Simulation summary

[RPBE//rev-vdW-DF2] C2H5 adsorbed on Ir(111) precovered with 2.5 Me-amd per nm², 1.61 nm² cell, Me-amd: N,N'-dimethylacetamidinate (remark: the same calculation in rev-vdW-DF2 missed its lab check on clean surfaces): E_f (vs. CH₄(g), H₂(g)) = 2.01 eV
[r2SCAN+rVV10//rev-vdW-DF2] CHCHCCHCHCHO/Rh(100) adsorption system (remark: the same calculation in rev-vdW-DF2 missed its lab check): ΔE_form with CH₄, H₂O and H₂ gases as the energy reference = 5.27 eV